Crystal	Space group	Case	Functional	Nearest-neighbour Ag–S distance, charge state -2 [Å]	Ag displacement from the ideal lattice site, charge state -2 [Å]
2H-WS₂	P6₃/mmc	point defect Ag_{W}	DD-RSH-CAM	2.53	0.27